DFT results

compound & symmetry & case & method & remark & result \\
\hline
α-Al2O3 & R-3c & Ge on Al's site next to interstitial O, charge 0, spin 1/2, about C1 symmetry, nucleus: O with 4 Al at 1.82 to 1.99 Å, 2.16 Å from the atom with the most spin & r²SCAN on HSE06 geometries & this charge is never the stable one; in a test radical the isotropic part was over 25% off the all-electron value & ¹⁷O A_iso -33.0 MHz; axial component of the ¹⁷O hyperfine tensor, (A∥ − A_iso)/2 -8.78 MHz \\
cassiterite (SnO₂) & - & Re on the Sn site, charge +2, spin 1/2, about D2h symmetry, nucleus: O with 1 Re at 1.90 Å and 2 Sn at 2.21 Å, 1.9 Å from the atom with the most spin, mean of 2 alike & DD-PBE0 on HSE06 geometries & - & ¹⁷O A_iso 1.72 MHz; axial component of the ¹⁷O hyperfine tensor, (A∥ − A_iso)/2 1.99 MHz; ¹⁷O quadrupole coupling constant 3.00 MHz; atomic spin population (Voronoi partitioning) -0.013 electrons \\
monoclinic ZrO2 & P21/c & Ti on Zr's site next to a vacancy of O, charge 0, spin 1, on the O site with 3 Zr at a mean 2.09 Å, about C1 symmetry, nucleus: O with 4 Zr at 2.13 to 2.31 Å, 6.09 Å from the atom with the most spin & DD-PBE0 on HSE06 geometries & - & ¹⁷O A_iso -5.55 MHz; axial component of the ¹⁷O hyperfine tensor, (A∥ − A_iso)/2 -0.58 MHz; ¹⁷O quadrupole coupling constant -0.97 MHz; atomic spin population (Voronoi partitioning) 0.008 electrons \\
monoclinic HfO2 & P2_1/c & Nb–N complex (Nb_Hf–N_i), charge +1, spin 1/2, about C1 symmetry, nucleus: O with 2 Hf at 2.06 Å and 1 Nb at 2.10 Å, 2.6 Å from the atom with the most spin & DD-PBE0 on HSE06 geometries & this charge is never the stable one & ¹⁷O A_iso -7.47 MHz; axial component of the ¹⁷O hyperfine tensor, (A∥ − A_iso)/2 -4.72 MHz; ¹⁷O quadrupole coupling constant -1.60 MHz; atomic spin population (Voronoi partitioning) 0.026 electrons \\
hexagonal La2O3 & P-3m1 & Y on La's site next to Y on La's site, charge +1, spin 1/2, about Cs symmetry, nucleus: O with 1 O at 2.36 Å, 2 Y at 2.56 Å and 4 La at 2.64 to 3.08 Å, with the most spin & DD-PBE0 on HSE06 geometries & - & ¹⁷O A_iso -53.0 MHz; axial component of the ¹⁷O hyperfine tensor, (A∥ − A_iso)/2 -91.3 MHz; ¹⁷O quadrupole coupling constant -10.6 MHz; atomic spin population (Voronoi partitioning) 0.611 electrons \\
tetragonal SrTiO3 & I4/mcm & Ag on Ti's site, charge -2, spin 1/2, about Ci symmetry, nucleus: O with 1 Ti at 1.76 Å, 1 Ag at 2.24 Å and 3 Sr at 2.50 to 3.01 Å, 2.24 Å from the atom with the most spin, mean of 2 alike & PBEsol on HSE06 geometries & some of the distortion may be the host's own & ¹⁷O A_iso -4.53 MHz; axial component of the ¹⁷O hyperfine tensor, (A∥ − A_iso)/2 -2.75 MHz; ¹⁷O quadrupole coupling constant -1.22 MHz; atomic spin population (Voronoi partitioning) 0.013 electrons \\
MgO & - & Hg atom occupying a Mg lattice site (HgMg), charge -1, spin 1/2, about Oh symmetry, nucleus: O with 6 Mg at 2.10 to 2.11 Å, 3.64 Å from the atom with the most spin, mean of 8 alike & DFT-HSE06 & - & ¹⁷O A_iso -6.44 MHz; axial component of the ¹⁷O hyperfine tensor, (A∥ − A_iso)/2 -0.29 MHz; ¹⁷O quadrupole coupling constant -0.02 MHz; atomic spin population (Voronoi partitioning) 0.002 electrons; PAW-sphere s spin population of the atom 0.001 electrons \\
alpha-quartz SiO2 & P3_221 & Cd atom occupying a Si lattice site (CdSi), charge +2, spin 2, about C2 symmetry, nucleus: O with 2 Si at 1.59 to 1.64 Å, 2.48 Å from the atom with the most spin, mean of 2 alike & DFT-HSE06 & a lower, rearranged state exists; the ground state is unsure & ¹⁷O A_iso -0.56 MHz; axial component of the ¹⁷O hyperfine tensor, (A∥ − A_iso)/2 -3.08 MHz; ¹⁷O quadrupole coupling constant -4.95 MHz; asymmetry parameter η 0.42; atomic spin population (Voronoi partitioning) 0.065 electrons; PAW-sphere s spin population of the atom 0.001 electrons \\
tetragonal GeO2 & - & F–vacancy complex (FO–VO), charge 0, spin 1/2, about C2v symmetry, nucleus: O with 3 Ge at 1.87 to 1.92 Å, 3.48 Å from the atom with the most spin, mean of 4 alike & DFT-HSE06 & - & ¹⁷O A_iso -2.46 MHz; axial component of the ¹⁷O hyperfine tensor, (A∥ − A_iso)/2 -0.22 MHz; ¹⁷O quadrupole coupling constant 7.97 MHz; asymmetry parameter η 0.06; atomic spin population (Voronoi partitioning) 0.001 electrons \\
HfZrO4 & Pc & Au on Hf's site, polar orthorhombic phase, Hf and Zr in alternate (001) planes, charge -2, spin 1/2, about C1 symmetry, nucleus: O with 1 Hf at 2.14 Å, 2 Zr at 2.15 to 2.23 Å and 1 Au at 2.24 Å, 2.24 Å from the atom with the most spin & DD-PBE0 on HSE06 geometries & - & ¹⁷O A_iso -52.8 MHz; axial component of the ¹⁷O hyperfine tensor, (A∥ − A_iso)/2 -15.0 MHz; ¹⁷O quadrupole coupling constant -1.93 MHz; atomic spin population (Voronoi partitioning) 0.090 electrons \\
wurtzite ZnO & P63mc & N on O's site next to Na on Zn's site, charge +2, spin 1, about C1 symmetry, nucleus: O with 1 N at 1.25 Å, 1 Zn at 2.11 Å and 1 Na at 2.21 Å, 1.25 Å from the atom with the most spin & PBEsol on HSE06 geometries & - & ¹⁷O A_iso -10.3 MHz; axial component of the ¹⁷O hyperfine tensor, (A∥ − A_iso)/2 26.2 MHz; ¹⁷O quadrupole coupling constant -6.85 MHz; atomic spin population (Voronoi partitioning) 0.587 electrons \\
tetragonal HfSiO4 & I4_1/amd & vanadium atom occupying a Hf lattice site, charge -1, spin 1, about Cs symmetry, nucleus: O with 1 Si at 1.62 Å, 1 V at 2.01 Å and 1 Hf at 2.20 Å, 2.01 Å from the atom with the most spin & r²SCAN on HSE06 geometries & in a test radical the isotropic part was over 25% off the all-electron value & ¹⁷O A_iso 2.48 MHz; axial component of the ¹⁷O hyperfine tensor, (A∥ − A_iso)/2 -0.78 MHz \\